DFT-PBEsol predicts that hexagonal La2AgCd3 in P-6m2 has a resistivity at 300 K of 56.9 μΩ cm.
DFT-r2SCAN predicts that hexagonal Ba2CuZnSn2 in P-6m2 has a resistivity at 300 K of 32.3 μΩ cm.
DFT-PBEsol gives tetragonal CaPd2PGe in I4mm a resistivity at 300 K of 29.9 μΩ cm.
DFT-PBEsol gives tetragonal Ti4Al3 in I4/mmm a resistivity at 300 K of 69.6 μΩ cm.
DFT-r2SCAN gives Mg3Zn2 in P-3m1 a resistivity at 300 K of 8.7 μΩ cm.
DFT-r2SCAN predicts that hexagonal HfZrCSb in P6_3mc has a resistivity at 300 K of 25.3 μΩ cm.
DFT-r2SCAN predicts that cubic Ir3Rh in Pm-3m has a resistivity at 300 K of 5.5 μΩ cm.
DFT-r2SCAN predicts that hexagonal BaAuSn in P6_3/mmc has a resistivity at 300 K of 78.2 μΩ cm.